DFT results

PBEsol run on Cd2AsCl in P3m1, pressurized to 1.5 GPa finished: lattice constant a = 4.402 Å, lattice constant c = 6.448 Å, density = 5.144 g/cm³, mean distance to the nearest neighbour = 2.581 Å, shortest distance from Cl to its first shell of neighbours = 2.718 Å, longest distance from Cl to its first shell of neighbours = 2.859 Å
PBE+D3(BJ) run on TiReS3Te in P3m1 finished: lattice constant a = 3.342 Å, lattice constant c = 12.19 Å, density = 6.448 g/cm³, mean distance to the nearest neighbour = 2.456 Å
PBE+D3(BJ) run on NbWMo2S8 in Imm2, +1.5% biaxial strain in the (010) plane finished: lattice constant a = 3.237 Å, lattice constant b = 23.80 Å, lattice constant c = 5.614 Å, density = 5.569 g/cm³, mean distance to the nearest neighbour = 2.418 Å, shortest distance from Nb to its first shell of neighbours = 2.446 Å
PBEsol run on GeSi3O8 in P-4, +1.6% biaxial strain parallel to (001) finished: lattice constant a = 5.050 Å, lattice constant c = 7.377 Å, density = 2.515 g/cm³, mean distance to the nearest neighbour = 1.635 Å, shortest distance from O to its first shell of neighbours = 1.626 Å, longest distance from O to its first shell of neighbours = 1.735 Å